First-principles data

ordered Sn0.1Ge0.1Si0.8C in C222
functional: PW91
remark: doubtful: it includes the strain energy of another functional's geometry
energy relative to the composition-weighted average of SnSi4C5 and GeSi4C5 in their I-4m2 forms: 3.926 meV/atom